First-principles data

BEEF-vdW gives the (010) surface of UCoGe (Pnma) (8.7 Å film) (remark: doubtful: it includes the strain energy of another functional's geometry) a surface formation energy of 1.5 J/m2.
DFT-PBEsol gives Hg₂Cd₃S₃Se₂ (100) (C2) (thickness t = 4.7 Å) a surface formation energy of 0.4 J/m2.
DFT-PBEsol gives Sn₂CdMgK₄ (112̄0) (P6̄m2) (thickness t = 5.2 Å) a surface formation energy of 0.3 J/m2.
PET-MAD-S 1.6 (machine-learned potential) gives the (001) surface of GaMoO4F (P4/nmm) (8.0 Å film) a surface formation energy of 0.3 J/m2.